Computed values

orthorhombic ordered SrZr0.25Ti0.75O3 [Pmmm, no. 47] / r2SCAN / conduction-band effective mass along a: 0.69 mₑ / electron effective mass along [010]: 0.92 mₑ / effective electron mass in the c direction: 1.0 mₑ
monoclinic Mn2Ag5F12 [C2/m, no. 12] / r2SCAN+U / electron effective mass along [010]: 1.3 mₑ / electron effective mass at 4° from the a axis: 16 mₑ
CsSbTeO6 [Imma] / r2SCAN / conduction-band effective mass along a: 0.28 mₑ / effective electron mass in the c direction: 0.30 mₑ / electron effective mass along [010]: 0.30 mₑ
LuI3 [R-3] / r2SCAN+rVV10 / m_n* parallel to the (001) plane: 0.90 mₑ / effective electron mass in the c direction: 42 mₑ
monoclinic C13H20O4 [C2, no. 5] / r2SCAN+rVV10 / conduction-band effective mass along a: 8.7 mₑ / electron effective mass along [010]: 15 mₑ
triclinic C11H15N5S [P-1, no. 2] / r2SCAN+rVV10 / electron effective mass at 10° from the a axis: 1.2 mₑ / electron effective mass along a direction 13° from [111]: 8.7 mₑ / electron effective mass along a direction 6° from [01−1]: 43 mₑ
monoclinic FeCoYO5 [P21/c, no. 14] / r2SCAN+U / electron effective mass in a direction tilted 11 degrees from the c axis: 6.8 mₑ / electron mass in a direction 11° away from the perpendicular to the b–c plane: 32 mₑ
orthorhombic CmSb3O9 [Cmcm, no. 63] / r2SCAN / conduction-band effective mass along a: 0.34 mₑ / effective electron mass in the c direction: 0.35 mₑ / electron effective mass along [010]: 0.35 mₑ
tetragonal ordered AgIn0.5Al0.5Te2 [I-4, no. 82] / r2SCAN+rVV10 / m_n* parallel to the (001) plane: 0.12 mₑ / effective electron mass in the c direction: 0.13 mₑ
6H-perovskite CoBa3Sb2O9 / r2SCAN+U / m_n* parallel to the (001) plane: 0.39 mₑ / effective electron mass in the c direction: 0.37 mₑ
Ba3SrNb2O9 [P-3m1] / r2SCAN / m_n* parallel to the (001) plane: 0.98 mₑ / effective electron mass in the c direction: 1.1 mₑ
rhombohedral U3CdNa4N8 [R-3m, no. 166] / r2SCAN / m_n* parallel to the (001) plane: 3.2 mₑ / effective electron mass in the c direction: 12 mₑ
orthorhombic NbTaO5 [Pnma, no. 62] / r2SCAN / electron effective mass along [010]: 0.49 mₑ / effective electron mass in the c direction: 1.6 mₑ / conduction-band effective mass along a: 2.0 mₑ
trigonal TaTiYO6 [P-31c, no. 163] / r2SCAN / m_n* parallel to the (001) plane: 5.0 mₑ / effective electron mass in the c direction: 7.3 mₑ
hexagonal CrCsF4 [P-62m, no. 189] / r2SCAN+U / m_n* parallel to the (001) plane: 50 mₑ / effective electron mass in the c direction: 0.58 mₑ
hexagonal LaPO4 / r2SCAN / effective electron mass in the c direction: 27 mₑ